Simulation summary

At the GGA-PBEsol level, the (11-20) surface plane of AlBN2 (space group P3m1) (slab thickness = 4.3 Å) shows an ionization energy of 5.0 eV.
At the r²SCAN level, KBiS2 (space group R-3m) shows an energy of formation of -1.0 eV/atom.
At the r²SCAN level, MoPI (space group P63mc) (remark: doubtful: it includes the strain energy of another functional's geometry) shows an energy of formation of 0.0 eV/atom.
At the DFT-LDA level, Mg substituting for Sr in calcite-type SrCO3 (space group R-3c) (1 in 8) (remark: doubtful: it includes the strain energy of another functional's geometry) shows a substitution energy of 1.3 eV.